Calculated properties

Crystal & Theory & Remark & Ru–V pair migration energy (Mo sites) [eV] \\
\hline
bulk diffusion of ruthenium in bcc molybdenum & RPBE & the same calculation in r2SCAN missed its lab check & 1.09 \\